{"formula": "monoclinic ZrO2", "sg": "#14", "case": "Fe_Zr, charge +1, spin 5/2, about C1 symmetry, nucleus: Zr with 7 O at 2.04 to 2.29 Å, 3.15 Å from the atom with the most spin", "xc": "DFT-HSE06", "remark": "hardly checked against measurements for such a metal; the isotropic part lacks core polarization", "⁹¹Zr anisotropic hyperfine coupling constant b (A∥ = a + 2b) [MHz]": -0.52}
{"formula": "HfZrO4", "sg": "Pc", "case": "vacancy of Zr, polar orthorhombic phase, Hf and Zr in alternate (001) planes, charge -3, spin 1/2, about C1 symmetry, nucleus: Zr with 7 O at 2.03 to 2.28 Å, 3.2 Å from the atom with the most spin", "xc": "r²SCAN on HSE06 geometries", "remark": "this charge is never the stable one; the isotropic part lacks core polarization; in a test radical the isotropic part was over 25% off the all-electron value", "⁹¹Zr anisotropic hyperfine coupling constant b (A∥ = a + 2b) [MHz]": -0.15}